| Crystal | Case | Functional | Remark | Dipolar ⁶³Cu hyperfine coupling A_dip (A∥ = A_iso + 2A_dip) [MHz] |
|---|---|---|---|---|
| germanium | copper substitutional (Cu_{Ge}), at the measured lattice, charge -2, spin 1/2, about Cs symmetry, nucleus: Cu with 4 Ge at 2.30 to 2.35 Å, part of the defect, 2.35 Å from the atom with the most spin | PBEsol on HSE06 geometries | transition-metal guests' couplings missed their lab check; probably depends on the cell's size; sensitive to the k-mesh; rough, as it's sensitive to the k-mesh; the orbital term is left out, and may be large | 35.8 |